r²SCAN predicts that Co4NbV3 (I4/mmm) (remark: without LO-TO splitting) has a top optical phonon of 325 cm-1.
r²SCAN+D3(BJ) predicts that trigonal Ti2Sn3S7Se3 (P3m1, #156) (-1.5% [11-20] uniaxial strain) has an energy relative to the unstrained cell of 2.038 meV/atom and a uniaxial stress, positive in tension of -1.964 GPa.
RPA@PBEsol gives FePd7 (Fm-3m) (remark: doubtful: it includes the strain energy of another functional's geometry) an energy of formation of -0.1 eV/atom.
SCAN+rVV10 gives Fe7Al2 (P-3m1) (at 9 GPa) a density of states within about 0.2 eV of the Fermi level of 0.506 states/eV per atom, a spin polarisation near the Fermi level of -28.35 % and a largest spin moment on one atom of 2.438 μB.
TM predicts that rhombohedral strontium tantalum vanadium oxide (Sr3TaVO8) (R3m, #160) (remark: doubtful) has a mean electron mass of 5.27 m_e.
PBE0 predicts that hexagonal sodium telluride (NaTe) (P63/mmc, #194) (in the NaSe lattice) has a theoretical band gap of 1.5 eV.
r²SCAN gives tetragonal intermetallic Ta3Mo (P4/nmm, #129) a phonon-limited resistivity at 300 K of 16 μΩ cm.
r²SCAN+SOC gives rhombohedral intermetallic Ca2Pd3Cu (R-3m, #166) an energy of formation of -0.6 eV/atom.
HSE06 predicts that orthorhombic intermetallic RuCuAl (Fmmm, #69) has a lowest optical phonon at the zone centre (negative if imaginary) of 91.87 cm⁻¹.
r²SCAN predicts that orthorhombic intermetallic RhCu5 (Cmmm, #65) (+1.8% shear deformation between [100] and [001]) (remark: without LO-TO splitting) has a top optical phonon of 258 cm-1.
SCAN gives Ag2InSnSb2 (R3m) (-1.5% uniaxial strain along [0001]) a density of states within about 0.2 eV of the Fermi level of 0.368 states/eV per atom.
PBEsol predicts that orthorhombic Cd7S4Te3 (Imm2, #44) has an energy of formation of -0.5 eV/atom.